{"compound": "the gas-phase dissociation InH(NH2)2 → InH(NH2) + NH2", "method": "ωB97M-V//ωB97X-D3(BJ)", "remark": "not checked against measurements", "bond dissociation energy (BDE) at 0 K [eV]": 3.20}
{"compound": "gas-phase dissociation AsH(tBu) → AsH + tBu", "method": "B2GP-PLYP-D3(BJ)//ωB97X-D3(BJ)", "remark": "not checked against measurements", "bond dissociation energy (BDE) at 0 K [eV]": 2.21}
{"compound": "gas-phase dissociation SnMe3(iPr) → SnMe3 + iPr", "method": "PBE0-D3(BJ)//ωB97X-D3(BJ)", "remark": "not checked against measurements", "bond dissociation energy (BDE) at 0 K [eV]": 2.51}
{"compound": "gas-phase dissociation AlH(nBu) → Al(nBu) + H", "method": "PBE0-D3(BJ)//ωB97X-D3(BJ)", "remark": "not checked against measurements", "bond dissociation energy (BDE) at 0 K [eV]": 2.09}
{"compound": "gas-phase dissociation SiF3(OPh) → SiF3 + OPh", "method": "PBE0-D3(BJ)//ωB97X-D3(BJ)", "remark": "not checked against measurements", "bond dissociation energy (BDE) at 0 K [eV]": 4.33}
{"compound": "the gas-phase dissociation SiMe2Cl → SiMeCl + CH3", "method": "B2GP-PLYP-D3(BJ)//ωB97X-D3(BJ)", "remark": "not checked against measurements", "bond dissociation energy (BDE) at 0 K [eV]": 2.40}
{"compound": "loss of one Al atom from Al(OH2) to give H2O in the gas phase", "method": "r2SCAN-D4//ωB97X-D3(BJ)", "remark": "not checked against measurements; a structure keeps a stray imaginary mode; the neutral has a lower form", "bond dissociation energy (BDE) at 0 K [eV]": 0.36}
{"compound": "the gas-phase dissociation CF3COMe → CF3 + CH3CO", "system": "parent molecule: 1,1,1-trifluoroacetone", "method": "ωB97M-V//ωB97X-D3(BJ)", "remark": "not checked against measurements", "bond dissociation energy (BDE) at 0 K [eV]": 3.65}
{"compound": "gas-phase dissociation CrMe2 → CrMe + CH3", "method": "r2SCAN-D4//ωB97X-D3(BJ)", "remark": "not checked against measurements", "bond dissociation energy (BDE) at 0 K [eV]": 1.93}
{"compound": "reaction HfF4(PH3)(g) → HfF3(PH3)(g) + F(g)", "method": "PBE0-D3(BJ)//ωB97X-D3(BJ)", "remark": "not checked against measurements", "bond dissociation energy (BDE) at 0 K [eV]": 6.77}
{"compound": "reaction SiH(NiPr2)(g) → Si(NiPr2)(g) + H(g)", "method": "r2SCAN-D4//ωB97X-D3(BJ)", "remark": "not checked against measurements", "bond dissociation energy (BDE) at 0 K [eV]": 3.07}
{"compound": "gas-phase dissociation Ru(CNMe) → Ru + CNMe", "system": "CNMe: methyl isocyanide", "method": "ωB97M-V//ωB97X-D3(BJ)", "remark": "not checked against measurements; an atom's spin-orbit lowering may be too small", "bond dissociation energy (BDE) at 0 K [eV]": 1.74}
{"compound": "reaction AlCl(AsH3)(g) → Al(AsH3)(g) + Cl(g)", "method": "CCSD(T)//ωB97X-D3(BJ)", "remark": "not checked against measurements", "bond dissociation energy (BDE) at 0 K [eV]": 5.03}
{"compound": "gas-phase dissociation SiCl3(NHtBu) → SiCl3 + NHtBu", "method": "ωB97M-V//ωB97X-D3(BJ)", "remark": "not checked against measurements", "bond dissociation energy (BDE) at 0 K [eV]": 4.55}
{"compound": "the gas-phase dissociation SnF3(NH2) → SnF3 + NH2", "method": "B2GP-PLYP-D3(BJ)//ωB97X-D3(BJ)", "remark": "not checked against measurements", "bond dissociation energy (BDE) at 0 K [eV]": 3.09}
{"compound": "gas-phase dissociation Bi(NMe2) → Bi + NMe2", "method": "ωB97M-V//ωB97X-D3(BJ)", "remark": "not checked against measurements; a ground state's spin is unsure", "bond dissociation energy (BDE) at 0 K [eV]": 1.56}